Computed values

With HSE12s, we obtain for SrPb2Te2Se in C2 (remark: doubtful: it includes the strain energy of another functional's geometry) an energy of mixing ΔE$_{mix}$ (reference states: SrPb$_2$Te$_3$ and SrPb$_2$Se$_3$, both in space group Immm) of 16.24 meV/atom.

Calculations on LuBiO$_4$ in #88 with PBEsol (remark: doubtful: the cell is unstable against strain in DFT) yield a second-order elastic constant C$_{11}$ of 282.6 GPa, a second-order elastic constant C$_{12}$ of 119.8 GPa, a second-order elastic constant C$_{13}$ of 72.21 GPa, a second-order elastic constant C$_{33}$ of 229.1 GPa and a second-order elastic constant C$_{44}$ of 25.15 GPa.

Calculations on a (100)-oriented surface of RhAgTe$_4$ in #10 (20.5 Å slab) with r2SCAN+SOC yield a computed band gap E$_g$ of 0.0 eV.

Calculations on a neutral vacant In site (site 1 of 4) in In$_4$Ga$_3$PAs$_6$ in #1 (simulation box of 28 atoms) with mTASK (remark: doubtful: the moment doesn't fit the electron count, so bands are partly filled on this k-mesh) yield a net spin magnetization integrated over the cell of 1.543 Bohr magnetons and a largest local magnetic moment (spin contribution) of 0.297 Bohr magnetons.